Simulation summary

At the rev-vdW-DF2 level, the reaction AlH(EtCp)* → AlH* + (EtCp)* on Al/Ir-terminated IrAl(110) shows an Al-C bond length in the transition state (breaking bond) of 2.51 Å, a magnitude of the imaginary vibrational wavenumber at the saddle point, slab kept rigid of 133 1/cm, a net atomic Bader charges summed over the adsorbate in the transition state of 0.68 e and an E_ZPE(TS) − E_ZPE(IS) of -0.02 eV.
At the rev-vdW-DF2 level, the reaction Al(CH3CH(CH2)CH3)(EtCp)* → Al(CH3CH(CH2)CH3)* + (EtCp)* on Al/Ni-terminated NiAl(110) shows an Al-C bond length in the transition state (breaking bond) of 3.08 Å, a magnitude of the imaginary vibrational wavenumber at the saddle point, slab kept rigid of 55 1/cm, a net atomic Bader charges summed over the adsorbate in the transition state of 0.02 e and an E_ZPE(TS) − E_ZPE(IS) of -0.03 eV.
At the rev-vdW-DF2 level, Al(C2H5)I2* dissociation into AlI2* and C2H5* on the Al/Sc-terminated Al3Sc(111) surface shows an Al-C bond length in the transition state (breaking bond) of 2.52 Å, a magnitude of the imaginary vibrational wavenumber at the saddle point, slab kept rigid of 135 1/cm, a net atomic Bader charges summed over the adsorbate in the transition state of -1.28 e and an E_ZPE(TS) − E_ZPE(IS) of -0.04 eV.
According to rev-vdW-DF2, the reaction Al(Me-amd)(C2H5)2* → Al(Me-amd)(C2H5)* + C2H5* on Al-terminated θ-CuAl2(001) (Me-amd: N,N'-dimethylacetamidinate) (remark: the saddle has no imaginary mode on a rigid slab) has an Al-C bond length in the transition state (breaking bond) of 2.19 Å, a net atomic Bader charges summed over the adsorbate in the transition state of -1.73 e and an E_ZPE(TS) − E_ZPE(IS) of 0.02 eV.